With r2SCAN, we obtain for Ga2Cu4ZrSc [P-6m2, hexagonal] a density of 7.271 g cm⁻³, a ⟨d_NN⟩ of 2.555 Å, a unit-cell edge length a of 4.178 Å, a c-axis lattice parameter of 8.003 Å and a Cu-site bond length averaged over the 11 nearest neighbours of 2.676 Å.

With r2SCAN, we obtain for Y2HfN3 [P-3m1] a unit-cell edge length a of 3.345 Å, a c-axis lattice parameter of 8.307 Å, a density of 8.215 g cm⁻³ and a ⟨d_NN⟩ of 2.337 Å.

Calculations on Ir6CoFe2 [P-31m, trigonal] (+3% (0001) biaxial strain) with WC yield a total magnetic moment per atom of 0.75 μB/atom.

With r2SCAN, we obtain for SnAuSb2 [Cmmm, orthorhombic] a cell volume per atom of 25.8 Å^3/atom.

Calculations on CdCuAgGeSe4 [I-4, tetragonal] with PBEsol yield a computed band gap E_g of 0.00 eV.

With r²SCAN+rVV10, we obtain for Ti2CO [P4/mmm] a computed band gap E_g of 0.00 eV.

With HSE06, we obtain for ZnMg6Si [Pm-3, cubic] (remark: without LO-TO splitting) a highest-frequency Γ mode without LO–TO splitting of 399 cm⁻¹.

Calculations on Rh2Y2Mg [Immm, orthorhombic] (under 6 GPa) with MACE-MPA-0 (machine-learned potential) yield a cell volume per atom of 19.9 Å^3/atom.

With evGW@r²SCAN, we obtain for MgLa2GeO6 [R-3] a computed band gap E_g of 8.45 eV.

With PET-MAD-S 1.6 (machine-learned potential), we obtain for RbLiCdF6 [P312] a lowest Γ-point phonon frequency excluding acoustic modes (imaginary reported as negative) of 71.06 cm⁻¹.

Calculations on AlInN2 [P3m1, trigonal] (+1.5% strain applied along the [0001] axis) with PBEsol+D3(BJ) yield a directionally averaged hole effective mass (harmonic mean) of 0.368 m₀.

Calculations on zirconium(IV) nitride [C2/m, monoclinic] with r2SCAN yield a frequency of the highest optical mode at Γ in the computed cell of 736.7 cm⁻¹.